- a-SiO2 surface model carrying 1.4 free OH per square nanometre, one impact of a neutral 50 eV Ar atom, incident along the normal, aimed at a point 0.1 Å from the highest Si atom, on a line that passes 1.28 Å from O at the top and 1.96 Å from H 0.1 Å above the top, slab at 0 K: r2SCAN meta-GGA (remark: not checked against measurements; the slab is thin for this impact; one trajectory, not a mean; a learned potential made the glass) energy of the relaxed post-impact slab and all outgoing species at rest, relative to the initial slab plus the isolated projectile 4.90 eV